Within DD-r²SCAN, a chromium dopant on a boron site (Cr(B)) in BN (F-43m, #216) (spin state with total moment 3 μB for defect charge 0 and 4 μB for defect charge -1) (remark: such values missed their lab check) is found to have an emission width at 0 K (hole capture at charge -1) of 0.54 eV. Within hybrid DFT (HSE06), a tantalum dopant on an indium site (Ta(In)) in InP (spin state with total moment 1 μB for defect charge +1 and 2 μB for defect charge 0) (remark: such values missed their lab check) is found to have an emission width at 0 K (electron capture at charge +1) of 0.13 eV and an emission width at 0 K (hole capture at charge 0) of 0.13 eV.